DFT results

When F diffusion along the (11-24)[1-100] symmetric tilt grain boundary in hcp Ru is calculated with RPBE (remark: the same calculation in r2SCAN missed its lab check), the E_segr vs the solute in its ground-state site in bulk Ru (<0 = bound) is -1.76 eV.